N3≡Ga• dangling bond near the Al₂O₃/Al₀.₂₅Ga₀.₇₅N(0001) interface, 0.9 Å into the Al0.25Ga0.75N from interface 1, the Ga face, (0001), of Al0.25Ga0.75N against Al2O3, total charge 0, reaction: Ga-H + HF → Ga-F + H2 by r2SCAN+rVV10 (remark: one path at one site in one model; an end point may not be fully relaxed; the products have a lower arrangement; not checked against measurements) -> energy of the final state relative to the neutral passivated site alone and HF in the gas -0.37 eV
near-interface Ga dangling bond with three N back-bonds at Si₃N₄ on both polar faces of Al₀.₂₅Ga₀.₇₅N, 0.6 Å into the Al0.25Ga0.75N from interface 1, the metal face, (0001), of Al0.25Ga0.75N against Si3N4, total charge 0, reaction: Ga-H + HF → Ga-F + H2 by DFT-HSE06 (remark: one path at one site in one model; the bonds that change differ from those named; not checked against measurements) -> energy of the final state relative to the neutral passivated site alone and HF in the gas -0.36 eV, reaction energy from separated reactants to separated products -1.24 eV
near-interface Si dangling bond with two C and one N back-bonds at nitrided SiO₂ on 4H-SiC(11-20), 0.6 Å into the 4H-SiC from interface 1, total charge 0, reaction: Si-H + HF → Si-F + H2 by r2SCAN+rVV10 (remark: one path at one site in one model; the products have a lower arrangement; not checked against measurements) -> energy of the final state relative to the neutral passivated site alone and HF in the gas -0.72 eV
three-coordinated Si defect (2 × N, 1 × O neighbors) near the interface of Si(001) with Si₂N₂O, 3.5 Å into the amorphous Si2N2O from interface 1, total charge 0, reaction: Si-H + HF → Si-F + H2 by RPBE (remark: one path at one site in one model; the products have a lower arrangement; not checked against measurements) -> energy of the final state relative to the neutral passivated site alone and HF in the gas 0.22 eV
three-coordinated Si defect (2 × N, 1 × O neighbors) near the interface of Si(001) with Si₄O₅N₂, 4.1 Å into the amorphous Si4O5N2 from interface 1, total charge 0, reaction: Si-H + HF → Si-F + H2 by DFT-r2SCAN (remark: one path at one site in one model; an end point may not be fully relaxed; the products have a lower arrangement; not checked against measurements) -> energy of the final state relative to the neutral passivated site alone and HF in the gas -1.22 eV
a Si dangling bond (backed by two Si and one O) near the interface of SiO2 on Si0.75Ge0.25(001) strained to Si, 0.7 Å into the Si0.75Ge0.25 from interface 2, total charge 0, reaction: Si-H + HF → Si-F + H2 by DFT-HSE06 (remark: one path at one site in one model; an end point may not be fully relaxed; the products have a lower arrangement; not checked against measurements) -> energy of the final state relative to the neutral passivated site alone and HF in the gas 0.07 eV
a Si dangling bond (backed by two Ge and one Si) near the interface of HfO2/SiO2 on Si0.75Ge0.25(001) strained to Si, 0.6 Å into the Si0.75Ge0.25 from interface 4, the lower (001) face of Si0.75Ge0.25 against SiO2, total charge 0, reaction: Si-H + HF → Si-F + H2 by RPBE (remark: one path at one site in one model; the products have a lower arrangement; not checked against measurements) -> energy of the final state relative to the neutral passivated site alone and HF in the gas 0.30 eV
Si dangling bond backed by two O and one Si near the SiO₂/Si(110) interface, 1.4 Å into the amorphous SiO2 from interface 1, total charge 0, reaction: Si-H + HF → Si-F + H2 by r2SCAN+rVV10 (remark: one path at one site in one model; the products have a lower arrangement; not checked against measurements) -> energy of the final state relative to the neutral passivated site alone and HF in the gas -1.14 eV